A (0001) film of Ru2Co5 (about 14 Å thick ({111} on the underlying cubic axes), with Ir for the outermost Ru) was studied in MS1, where its density of states within about 0.2 eV of the Fermi energy equals 0.867 states/eV per atom, its spin polarization near the Fermi level equals -32.36 % and its maximum local spin moment equals 2.021 Bohr magnetons. A (110)-oriented surface of tetragonal WPd2Ag (P4/mmm) (3.9-Å-thick slab) was studied in SevenNet-l3i5 (machine-learned potential), where its E_surf equals 1.39 J/m^2.